Computed values

ScSbSe3 [R3m], Se-site vacancy (V_Se), on the 3a site, fractional coordinates 0, 0, 0.82 by HSE06 hybrid DFT (remark: further charges may be stable) → (2+/2−) charge transition level above the VBM 0.10 eV, (2+/2−) charge transition level below the CBM 1.13 eV
Ca2LaNbO6 [Pc], La on Nb's site by r²SCAN with HSE06 band edges → (2+/1−) charge transition level above the VBM 1.30 eV, (2+/1−) charge transition level below the CBM 3.80 eV
pyrochlore indium germanate, Ge-site vacancy (V_Ge) by HSE06 hybrid DFT → (4+/3+) charge transition level above the VBM 0.92 eV, (4+/3+) charge transition level below the CBM 2.17 eV
Zr(HPO4)2·H2O [P2_1/c], H-site vacancy (V_H), reduced coordinates (0.31, 0.72, 0.83), position 4e by HSE06 hybrid DFT (remark: further charges may be stable; The perfect crystal gains by a distortion that a defect or a carrier set off in another calculation, so it is probably unstable at 0 K, and these numbers are for the undistorted form) → (1+/1−) charge transition level above the VBM 1.61 eV, (1+/1−) charge transition level below the CBM 5.22 eV
Cu2SiTe3 [Cc], Te-on-Si antisite (Te_Si) by HSE06 hybrid DFT (remark: further charges may be stable) → (0/1−) charge transition level above the VBM 0.41 eV, (0/1−) charge transition level below the CBM 0.46 eV
magnesium orthovanadate [R-3m], O-site vacancy (v_O), Wyckoff position 18h (0.15, 0.85, 0.58) by r²SCAN with HSE06 band edges (remark: further charges may be stable) → (2+/1+) charge transition level above the VBM 2.45 eV, (2+/1+) charge transition level below the CBM 2.53 eV
3C-silicon carbide, P-on-C substitution (P_C) by r²SCAN with HSE06 band edges (remark: further charges may be stable) → (1+/0) charge transition level above the VBM 2.19 eV [observed: SiC (6H, P63mc): defect level below the conduction band 81.8 meV, or 0.0818 eV (for P, donor, one of three levels)]
Cd5OS4 [I-4m2], Cd vacancy, site 4e at 0 0 0.22 by HSE06 hybrid DFT (remark: further charges may be stable) → (4+/3+) charge transition level above the VBM 0.85 eV, (4+/3+) charge transition level below the CBM 0.90 eV, (3+/2+) charge transition level above the VBM 0.92 eV, (3+/2+) charge transition level below the CBM 0.83 eV, (2+/2−) charge transition level above the VBM 1.33 eV, (2+/2−) charge transition level below the CBM 0.41 eV